Calculated properties

Ba2CmIrO6 in Fm-3m by r2SCAN meta-GGA => calculated whole band gap of the insulating spin 3.55 eV
Ag2HgRhF8 (silver mercury rhodium fluoride) in P2/m by r2SCAN meta-GGA => calculated whole band gap of the insulating spin 1.64 eV
Ca2ZrRuO6 in P21/c by r2SCAN meta-GGA => calculated whole band gap of the insulating spin 2.29 eV
Na4Np3TaN8 (sodium neptunium tantalum nitride) in R-3m by r2SCAN meta-GGA => calculated whole band gap of the insulating spin 1.91 eV
Na4HgF7 (sodium mercury fluoride) in Cm by r2SCAN meta-GGA => calculated whole band gap of the insulating spin 3.71 eV
Ca2Fe2O7 (calcium iron oxide) in Fd-3m by r2SCAN+U => calculated whole band gap of the insulating spin 1.28 eV
TlReBr6 in C2/c by r2SCAN+rVV10 => calculated whole band gap of the insulating spin 1.35 eV
Fr2CrBr4 (francium chromium bromide) in I4/mmm by r2SCAN+U+rVV10 => calculated whole band gap of the insulating spin 4.63 eV
K4PaNp3S8 in R-3m by r2SCAN+rVV10 => calculated whole band gap of the insulating spin 3.28 eV
CoPtCrO6 (cobalt platinum chromium oxide) in C2/c by r2SCAN+U => calculated whole band gap of the insulating spin 2.86 eV
Tl3Pu2HfS6 (thallium plutonium hafnium sulfide) in C2/m by r2SCAN+rVV10 => calculated whole band gap of the insulating spin 1.88 eV
Cs4Ce3AgS8 (cesium cerium silver sulfide) in R-3m by r2SCAN+rVV10 => calculated whole band gap of the insulating spin 1.02 eV
Al2PuAmO6 (aluminum plutonium americium oxide) in I-42m by r2SCAN+U => calculated whole band gap of the insulating spin 5.06 eV
Rb3CuMn2Br9 (rubidium copper manganese bromide) in P-3m1 by r2SCAN+U+rVV10 => calculated whole band gap of the insulating spin 3.74 eV
Pa2N2Po in I4/mmm by r2SCAN meta-GGA => calculated whole band gap of the insulating spin 1.67 eV
CuZnRuO4 (copper zinc ruthenium oxide) in Imma by r2SCAN meta-GGA => calculated whole band gap of the insulating spin 0.97 eV